DFT results

crystal  symmetry  case  theory  remark  result
Ba3TiSn2O9  P-3m1  -  SevenNet-l3i5 (machine-learned potential)  -  lowest zone-centre optic mode frequency (negative when imaginary) 90.78 cm-1
rutile SnO2  P42/mnm  +3% biaxial strain in the (001) plane, other dimensions held  GGA-PBEsol  -  lowest zone-centre optic mode frequency (negative when imaginary) 134.0 cm-1
KCaCO3F  P-6m2  -  GGA-PBEsol  -  lowest zone-centre optic mode frequency (negative when imaginary) 109.7 cm-1; mean high-frequency relative permittivity 2.461; isotropically averaged refractive index n(λ → ∞) 1.569; birefringence Δn (n_e − n_o) -0.131
wurtzite CuCl  P63mc  -1% biaxial strain in the (0001) plane  GFN1-xTB (tight binding)  -  lowest zone-centre optic mode frequency (negative when imaginary) 50.99 cm-1
La2RuBiO6  R3, No. 146  -  SevenNet-0 (machine-learned potential)  -  lowest zone-centre optic mode frequency (negative when imaginary) 80.35 cm-1
calcium dihydride  Fm-3m, No. 225  at a pressure of 3 GPa  GGA-PBEsol  -  lowest zone-centre optic mode frequency (negative when imaginary) 756.9 cm-1
SnGeSSe  P3m1  -  LDA  -  lowest zone-centre optic mode frequency (negative when imaginary) 52.58 cm-1
FeSc2O3S  P-6m2, No. 187  -  PET-OMat-S (machine-learned potential)  doubtful: it relaxed to a cell whose proportions differ from the given one's by over 8%  lowest zone-centre optic mode frequency (negative when imaginary) 31.70 cm-1
ordered In0.5Ga0.5Se0.5Te0.5  R3m, No. 160  -1% equibiaxial strain in (0001)  LDA  -  lowest zone-centre optic mode frequency (negative when imaginary) 41.93 cm-1
TiSiC2  P6_3mc, No. 186  (0001) biaxial strain, ε_∥ = -3%, ε_⊥ = 0  GGA-PBEsol  -  lowest zone-centre optic mode frequency (negative when imaginary) 81.43 cm-1
AlGaPt  R-3m, No. 166  -  PET-OMat-S (machine-learned potential)  -  lowest zone-centre optic mode frequency (negative when imaginary) 58.86 cm-1
AlSc2N3  I4/mmm, No. 139  -  optB86b-vdW  -  lowest zone-centre optic mode frequency (negative when imaginary) 116.7 cm-1